Simulation summary

Pb5S4Se in C2/m, neutral S vacancy (site 1 of 2), 30-atom cell
functional: PBEsol
average outward relaxation of the first-neighbor shell around the defect: -0.069 Å
max. displacement of host atoms: 0.090 Å

ZrSSe in No. 164
functional: LDA
calculated lowest direct bandgap: 1.007 eV